First-principles data

TaWS4, sheet by GGA-PBE -> density of states N(E) averaged over approximately E$_F$ ± 0.2 eV 0.399 states/eV per atom